DFT results

Formula, Symmetry, Case, Theory, Remark, Substitutional energy [eV]
Ca2Ag5Zn2, P4/mmm, "Au substituting for Zn, 1 in 8", PBEsol, -, -0.4
TaWS4, No. 59, "vanadium-for-tantalum substitution, sublattice concentration 1/4", r2SCAN+D3(BJ)-ATM, -, 0.7
ordered Hf0.5Zr0.25Ti0.25Se2, No. 1, "chlorine-for-selenium substitution (Cl_Se) (site 4 of 8), sublattice concentration 1/16", HSE06+D3(BJ), -, -0.4
TiPdZn2, No. 216, "silver-for-palladium substitution (Ag_Pd), sublattice concentration 1/8", MACE-MPA-0 (machine-learned potential), -, 1.3
TaRu3Al2, No. 123, "hafnium-for-tantalum substitution (Hf_Ta), sublattice concentration 1/4", r2SCAN+SOC, -, -0.2
beta′-Mg9Si5, -, "nickel-for-magnesium substitution (Ni_Mg) (11-fold site), sublattice concentration 1/18", MS-PBEl, doubtful: it includes the strain energy of another functional's geometry, 1.1
Y4C5, Pbam, "Ge substituting for C (site 3 of 3), 1 in 20", SOGGA, doubtful: it includes the strain energy of another functional's geometry, 1.9
PdNiAu2Sn4, P2/m, "Ge substituting for Sn (6-fold site), 1 in 16", r2SCAN, -, 0.4
TaIr, I41/amd, "Nb substituting for Ta, 1 in 18", vdW-DF-cx, doubtful: it includes the strain energy of another functional's geometry, 0.1
Y3Zn4Al7, No. 12, "gallium-for-zinc substitution (Ga_Zn) (9-fold site), sublattice concentration 1/12", LDA, doubtful: it includes the strain energy of another functional's geometry, -0.2
W2Rh9Ga, P4/mmm, "Si substituting for Ga, 1 in 4", r2SCAN, -, -0.1
YBiO3, C2/c, "Zr substituting for Bi, 1 in 8", LDA, doubtful: it includes the strain energy of another functional's geometry, -6.0
hexagonal tungsten silicide, -, "rhodium-for-silicon substitution (Rh_Si), sublattice concentration 1/18", HSE06, doubtful: it includes the strain energy of another functional's geometry, 0.2
Na2TaBiO6, No. 146, "mercury-for-sodium substitution (Hg_Na) (site 2 of 2), sublattice concentration 1/8", rSCAN, doubtful: it includes the strain energy of another functional's geometry, 3.1
Ba2ZrSnO6, No. 139, "sulfur-for-oxygen substitution (S_O), sublattice concentration 1/18", r2SCAN, -, 3.8
sodium tellurate(IV), No. 14, "nitrogen-for-oxygen substitution (N_O) (site 3 of 3), sublattice concentration 1/24", PBEsol, -, 5.0